First-principles data

compound  space group  functional  result  expt.
Zr5OsSn2  I4/mcm  r²SCAN+rVV10  density ρ 8.41 g cm⁻³; cohesion energy 6.24 eV/atom; density of states at the Fermi level 0.908 per eV per atom  -
Cs4Ni6Sb3As3  P-6m2  r²SCAN+rVV10  density ρ 5.76 g cm⁻³; decomposition energy (negative if stable) 77 meV atom⁻¹; cohesion energy 3.48 eV/atom; density of states at the Fermi level 0.54 per eV per atom  -
TeO2  P212121  r²SCAN+rVV10  density ρ 5.84 g cm⁻³; decomposition energy (negative if stable) 5 meV atom⁻¹; cohesion energy 3.85 eV/atom  TeO2 (P41212): cohesive energy = 3.57 eV per atom (heats of formation); TeO2 (tetragonal, P41212): density = 5.99 g/cm³ (298 K, X-ray density)
LiAcTi2O6  Pmm2  r²SCAN+rVV10  density ρ 5.87 g cm⁻³; decomposition energy (negative if stable) 39 meV atom⁻¹; cohesion energy 6.62 eV/atom  -